First-principles data

At the HISS level, a neutral oxygen vacancy (VO) (site 2 of 2) in Sr3RuO6 (space group R-3, #148) (supercell of 40 atoms) shows a total magnetic moment per cell of 10 μ_B and a largest single-site spin moment (m_max) of 1.965 μ_B.